Calculated properties

Formula, Space group, Functional, Calculated band gap [eV]
CdZn₂Mg₃Se₃Te₃, Cm, LDA+U, 1.25